{"formula": "Sc2O2Se", "sg": "P-3m1, no. 164", "case": "[0001] axis strained uniaxially by -2%", "xc": "DFT-PBEsol", "energy relative to the unstrained cell [meV/atom]": 3.515, "uniaxial stress, positive in tension [GPa]": -3.870}